crystal; system; theory; remark; result
gaseous AsHEt; name: ethylhydridoarsenic; CCSD(T)//ωB97X-D3(BJ); not checked against measurements; "VIE 8.46 eV; EA (vertical) 0.92 eV; electron affinity E(optimized neutral) − E(optimized anion) 1.04 eV; anion vertical detachment energy 1.02 eV"
gaseous VOCl2; name: dichlorooxovanadium; CCSD(T)//ωB97X-D3(BJ); "not checked against measurements; a large triples correction"; "VIE 9.97 eV; adiabatic ionization energy 9.67 eV"